DFT results

We ran PBEsol on monoclinic CoFeB$_2$ (space group P2$_1$/m) and found that its shortest distance from Co to its first shell of neighbours is 2.087 Å and its longest distance from Co to its first shell of neighbours is 2.109 Å.
When monoclinic Co$_4$NaKSe$_4$ (space group C2/m) is calculated with PBE, the shortest distance from Co to its first shell of neighbours is 2.334 Å and the longest distance from Co to its first shell of neighbours is 2.363 Å.
When monoclinic Co$_3$PtGe$_2$Si$_2$ (space group Pm) is calculated with r2SCAN, the shortest distance from Co to its first shell of neighbours is 2.231 Å and the longest distance from Co to its first shell of neighbours is 2.922 Å.
We ran PBE on Fe3CoB4 (space group Pm) and found that its shortest distance from Co to its first shell of neighbours is 2.100 Å and its longest distance from Co to its first shell of neighbours is 2.135 Å.
We ran PBEsol on monoclinic NiCo$_5$ (space group P2/m) and found that its shortest distance from Co to its first shell of neighbours is 2.432 Å and its longest distance from Co to its first shell of neighbours is 2.461 Å.
When monoclinic Co$_4$B$_3$ (space group C2/c) is calculated with PBEsol, the shortest distance from Co to its first shell of neighbours is 1.979 Å and the longest distance from Co to its first shell of neighbours is 2.223 Å.
When orthorhombic InCo$_2$ZrSc (space group Cmmm) (5 GPa) is calculated with LDA (remark: doubtful), the shortest distance from Co to its first shell of neighbours is 2.335 Å.